Computed values

Calculations on SiO2 in P6222 (+2.4% biaxial strain in the (0001) plane) with DFT-PBEsol (remark: doubtful) yield a hole mass (harmonic mean over directions) of 2.381 m_e and an energy relative to the unstrained cell of 6.974 meV/atom.
Calculations on Cd4S2SeTe in Cm (-2% biaxial strain in the (001) plane) with DFT-r2SCAN yield a lattice constant a of 15.64 Å, a lattice constant b of 4.249 Å, a lattice constant c of 7.556 Å, a density of 5.323 g/cm³, a mean distance to the nearest neighbour of 2.592 Å and a shortest distance from Se to its first shell of neighbours of 2.635 Å.
Calculations on ordered Si0.5Sn0.5 in #51 (-1.5% biaxial strain in the (001) plane) with DFT-PBE (remark: doubtful) yield a density of states within about 0.2 eV of the Fermi level of 0.091 states/eV per atom.
Calculations on Mn3FeSiO7 in #173 with PBE+U yield a magnetic moment of 1.58 μB/atom.